Simulation summary

formula	functional	result
Cu Σ3(111) GB with a vacancy at the tight site (3× supercell)	PET-MAD (a learned potential)	GB segregation energy E_seg per defect -0.0189 eV; excess volume per unit area 0.521 Å
tin replacing silicon at site 4 (surrounded by 1 Ni and 4 Si) in atomic plane 2 of sample 2 of an amorphous Ni₀.₅₀Si₀.₅₀ contact on silicon	r²SCAN (VASP, relaxed)	energy of segregation from the bulk 0.113 eV; change in electron Schottky barrier height -0.106 eV; volume increase due to the dopant 8.68 Å3
antimony replacing silicon at site 3 (surrounded by 4 Ti and 3 Si) in atomic plane 1 of sample 2 of an amorphous Ti₀.₆₂Si₀.₃₈ contact on silicon	HSE06 with spin–orbit coupling	energy of segregation from the bulk -0.604 eV; change in electron Schottky barrier height -0.249 eV
Ge hopping along O-Si⁴⁺-O in amorphous SiO2, model E (around 31: Si-O-Si 120° and 120°)	PET-MAD (a learned potential)	formation energy with respect to the atom in crystalline silicon 3.35 eV; migration energy 0.952 eV
O_ads on Ir(111) covered with one monolayer of Tc (strain = +4.5%)	the mean of r²SCAN and BEEF-vdW	adsorption energy ΔE_O at θ = 1/4 ML -4.02 eV; differential adsorption energy of oxygen on going from 1/4 to 1/2 monolayer -3.65 eV; energy of adsorption of additional oxygen from 1/2 up to 1 monolayer coverage -3.17 eV; work function change at 1/4 ML 0.02 eV; O–surface stretching frequency at 1/4 ML 462 cm^-1; energy change ΔE for reversing the order of the top two layers beneath an oxygen adlayer 0.36 eV per atom
a (11-24) grain boundary in Ru with S in hole 1, in a 2-fold cell	LDA (SIESTA, on a learned potential's structure, single-ζ)	GB resistance-area product (RA) 0.6332 fΩ m²
H diffusing by the O-Si⁴⁺-O route at the (111)-oriented Si/SiO₂ boundary with -1.5% applied strain (structure E, around site 1, 121° and 128° Si-O-Si bridges)	PET-MAD (a learned potential)	formation energy with respect to the atom in crystalline silicon 0.0768 eV; migration energy 0.968 eV
Σ9(221) grain boundary in Mo, second form, with its roomy atom taken out, in a 2-fold cell	PET-MAD (a learned potential)	GB segregation energy E_seg per defect -0.186 eV; grain boundary energy per unit area 2.76 J m-2; excess volume per unit area 0.380 Å